First-principles data

monoclinic ZrO2 (P21/c) (110) surface, bare, lowest termination found by r2SCAN+rVV10 (remark: not checked against measurements) -> surface energy 1.72 J/m²
(110) surface of tetragonal (P42/nmc) HfO2, indexed on the primitive cell, with water at a chemical potential of -1.0 eV from a free molecule's energy at 0 K, lowest termination found by r2SCAN+rVV10 (remark: this method missed its lab check) -> surface energy 0.98 J/m²
monoclinic Hf0.5Zr0.5O2 (P21/c) (010) surface, with water at a chemical potential of -1.5 eV from a free molecule's energy at 0 K, lowest termination found by r2SCAN+rVV10 (remark: this method missed its lab check) -> surface energy 1.65 J/m²